Q: What does r²SCAN+rVV10 give for monoclinic C₁₁H₁₃ClF₃N₃O₄S₃ [Cc, no. 9]?
A: The nearest neighbours (H–N) is 1.01 Å, the nearest neighbours (C–H) is 1.08 Å, the nearest neighbours (C–N) is 1.34 Å, the nearest neighbours (C–F) is 1.35 Å, the nearest neighbours (C–C) is 1.37 Å and the nearest neighbours (O–S) is 1.43 Å.